Computed values

With r2SCAN meta-GGA, we obtain for Sc₇Au₂S₂ (space group Imm2, No. 44) a Fermi-level density of states of 0.59 per eV per atom.
Calculations on TaNb4Se2S2 (space group C2/m) with r2SCAN meta-GGA yield a Fermi-level density of states of 0.45 per eV per atom.
With r2SCAN meta-GGA, we obtain for Dy₆Co₂Al (space group Immm, No. 71) a Fermi-level density of states of 0.62 per eV per atom.
Calculations on Y₃Rh₂Ir₇ (space group R-3m, No. 166) with r2SCAN meta-GGA yield a Fermi-level density of states of 0.89 per eV per atom.
With r2SCAN meta-GGA, we obtain for LaRh₄B₄ (space group P4₂/n, No. 86) a Fermi-level density of states of 0.28 per eV per atom.
With r2SCAN+rVV10, we obtain for InTaI₆ (space group C2/m, No. 12) a Fermi-level density of states of 0.042 per eV per atom.
Calculations on Y2Fe3Ge5 (space group Ibam) with r2SCAN meta-GGA yield a Fermi-level density of states of 0.40 per eV per atom.
Calculations on Mn₂CoPtN (space group P4/mmm, No. 123) with r2SCAN meta-GGA yield a Fermi-level density of states of 0.37 per eV per atom.
Calculations on TiPd₂Pt (space group Amm2, No. 38) with r2SCAN meta-GGA yield a Fermi-level density of states of 0.28 per eV per atom.
With r2SCAN meta-GGA, we obtain for Ca₂Pd₄ZnSi₃ (space group P-4m2, No. 115) a Fermi-level density of states of 0.46 per eV per atom.
Calculations on Ta₃InC₂ (space group P6₃/mmc, No. 194) with r2SCAN meta-GGA yield a Fermi-level density of states of 0.11 per eV per atom.
Calculations on Mg₂Pd₅In (space group Pbam, No. 55) with r2SCAN meta-GGA yield a Fermi-level density of states of 0.21 per eV per atom.